Simulation summary

When Cu2Ga3Mg2 in C2/m, monoclinic is calculated with r²SCAN, the unscreened Drude plasma frequency ħω_p is 6.85 eV, the smallest eigenvalue of the unscreened plasma frequency tensor is 6.54 eV, the energy of the lowest plasmon mode is 13.99 eV, the Q_LSP (−ε′/ε″) at 633 nm is 0.48, the percentage of solar radiation absorbed by an opaque slab is 28 % and the visible transmittance T_vis at a film thickness of 10 nm is 16 %. We ran r²SCAN on Mg2Pd2Ga3 in C2/m and found that its unscreened Drude plasma frequency ħω_p is 5.59 eV, its smallest eigenvalue of the unscreened plasma frequency tensor is 4.40 eV, its energy of the lowest plasmon mode is 14.45 eV, its Q_LSP (−ε′/ε″) at 633 nm is 0.38, its percentage of solar radiation absorbed by an opaque slab is 33 % and its visible transmittance T_vis at a film thickness of 10 nm is 23 %. When CaLa2N in P-3m1, trigonal is calculated with r²SCAN+rVV10, the unscreened Drude plasma frequency ħω_p is 2.31 eV, the energy of the lowest plasmon mode is 10.76 eV, the Q_LSP (−ε′/ε″) at 633 nm is 0.75, the percentage of solar radiation absorbed by an opaque slab is 45 %, the visible transmittance T_vis at a film thickness of 10 nm is 55 % and the energy width ΔE of the hyperbolic window is 0.00 eV. When GeN3Ti4 in P6_3/mmc, hexagonal is calculated with r²SCAN, the unscreened Drude plasma frequency ħω_p is 4.33 eV, the smallest eigenvalue of the unscreened plasma frequency tensor is 4.04 eV, the energy of the lowest plasmon mode is 16.14 eV, the Q_LSP (−ε′/ε″) at 633 nm is 0.57, the percentage of solar radiation absorbed by an opaque slab is 35 % and the visible transmittance T_vis at a film thickness of 10 nm is 23 %. We ran r²SCAN on NbGa2 in Pnma and found that its unscreened Drude plasma frequency ħω_p is 2.79 eV, its smallest eigenvalue of the unscreened plasma frequency tensor is 2.38 eV, its energy of the lowest plasmon mode is 16.96 eV, its percentage of solar radiation absorbed by an opaque slab is 48 %, its visible transmittance T_vis at a film thickness of 10 nm is 19 % and its energy width ΔE of the hyperbolic window is 0.00 eV. When CaCu9Y2 in R-3m, rhombohedral is calculated with r²SCAN, the unscreened Drude plasma frequency ħω_p is 4.06 eV, the energy of the lowest plasmon mode is 12.05 eV, the Q_LSP (−ε′/ε″) at 633 nm is 0.83, the percentage of solar radiation absorbed by an opaque slab is 30 %, the visible transmittance T_vis at a film thickness of 10 nm is 33 % and the energy width ΔE of the hyperbolic window is 0.00 eV. We ran r²SCAN on Ba2RhSn2 in C2/m, monoclinic and found that its unscreened Drude plasma frequency ħω_p is 2.45 eV, its smallest eigenvalue of the unscreened plasma frequency tensor is 1.45 eV, its energy of the lowest plasmon mode is 10.50 eV, its percentage of solar radiation absorbed by an opaque slab is 52 %, its visible transmittance T_vis at a film thickness of 10 nm is 40 % and its energy width ΔE of the hyperbolic window is 0.00 eV. When PdRu5Sc6 in Immm, orthorhombic is calculated with r²SCAN, the unscreened Drude plasma frequency ħω_p is 5.76 eV, the smallest eigenvalue of the unscreened plasma frequency tensor is 5.21 eV, the energy of the lowest plasmon mode is 10.89 eV, the percentage of solar radiation absorbed by an opaque slab is 41 %, the visible transmittance T_vis at a film thickness of 10 nm is 35 % and the energy width ΔE of the hyperbolic window is 0.00 eV.